We ran r²SCAN on Cr₃CP (#63) and found that its elastic tensor component C11 is 207 GPa, its elastic tensor component C12 is 84.0 GPa, its elastic tensor component C13 is 61.4 GPa, its elastic tensor component C22 is 240 GPa, its elastic tensor component C23 is 74.7 GPa and its elastic tensor component C33 is 368 GPa.
When SrMgSi₂ (#62) is calculated with r²SCAN, the per-atom electron population of the occupied Si(3p) states is 3.6 and the normalized first moment of the occupied Si 3p projected density of states about EF is -3.13 eV.
When LaNiSb (#194) is calculated with r²SCAN, the mean ε2 over 800–2500 nm (interband only, no Drude term) is 20.
When Ce2PdGa10 (I4/mmm) is calculated with r²SCAN, the per-atom electron population of the occupied Ga(4s) states is 1.0, the normalized first moment of the occupied Ga 4s projected density of states about EF is -6.97 eV, the per-atom electron population of the occupied Ga(4p) states is 2.1 and the normalized first moment of the occupied Ga 4p projected density of states about EF is -3.75 eV.
When Mn2Pd9In (P4/mmm) is calculated with r²SCAN, the worst-axis resistivity scaling figure of merit ρ0 × λ is 18.1 ×10⁻¹⁶ Ω m² and the spin polarization of the current is 6 %.
When CrPd₂Ag (#123) is calculated with r²SCAN, the EFG tensor eigenvalue Vzz for Cr is 0.05 ×10²¹ V/m², the η of the EFG at Cr is 0.00, the absolute value of the nuclear quadrupole coupling constant of chromium is 0.168 MHz, the highest Cr NQR frequency is 0.084 MHz, the EFG tensor eigenvalue Vzz for Pd is -5.34 ×10²¹ V/m² and the η of the EFG at Pd is 0.42.
We ran r²SCAN on Ca₅PtAg₂ (#55) and found that its width of the hyperbolic frequency range is 0.00 eV and its mean ε2 over 800–2500 nm (interband only, no Drude term) is 36.
When C₉H₁₁BrN₂O₄ (#4) is calculated with r2SCAN+rVV10 shifted to the HSE06 gap, the direct optical absorption onset E_onset at 1 μm⁻¹ is 4.07 eV, the theoretical absorption onset relative to the band gap is 0.01 eV, the direct optical absorption onset E_onset at 10 μm⁻¹ is 4.10 eV, the coefficient of direct absorption for 589 nm light is 0.00 per μm and the ideal solar cell efficiency for a 0.5 μm thick absorber with direct absorption only is 0.0 %.
We ran r²SCAN on Ca₂Au₃ZnSi₄ (#115) and found that its average QTAIM charge of Ca is 1.44 e, its average QTAIM charge of Au is -1.31 e, its average QTAIM charge of Zn is 0.21 e and its average QTAIM charge of Si is 0.21 e.
When Mg₄Ga₂Sn₃ (#2) is calculated with r²SCAN, the unscreened intraband plasma energy is 7.19 eV, the minimum principal-axis bare plasma energy ħω_p,min is 5.95 eV, the energy of the lowest plasmon mode is 13.01 eV, the −Re(ε)/Im(ε) at a wavelength of 633 nm is 1.0, the solar absorptance αs (opaque) is 22 % and the daylight transmission at 10 nm thickness is 22 %.
We ran r²SCAN on EuMg₂OsH₈ (#164) and found that its μ_0M_s is 0.67 T.
When CoW(PO₄)₂ (#11) is calculated with r2SCAN+U, the electron effective mass is 2.80 m_e.